Calculated properties

formula	space group	case	method	remark	A_iso(⁶⁹Ga) [MHz]	dipolar hyperfine coupling T(⁶⁹Ga) (A∥ = A_iso + 2T) [MHz]
wurtzite gallium nitride	P63mc	nearest-neighbor Cd_Ga–Fe_Ga pair, charge -1, spin 5/2, about Cs symmetry, nucleus: Ga with 4 N at 1.94 to 1.95 Å, 3.17 Å from the atom with the most spin, mean of 2 alike, the higher in isotropic coupling's size of 2 such	r2SCAN on HSE06 geometries	the isotropic part lacks core polarization; in a test radical the isotropic part was over 25% off the all-electron value	7.48	0.90
monoclinic gallium oxide	-	Sr_Ga center, charge +1, spin 1, on the Ga site with 6 O at a mean 2.00 Å, about Cs symmetry, nucleus: Ga with 4 O at 1.81 to 1.89 Å, 1.89 Å from the atom with the most spin, mean of 2 alike	PBEsol on HSE06 geometries	a lower, rearranged state exists; the isotropic part lacks core polarization	-25.4	0.67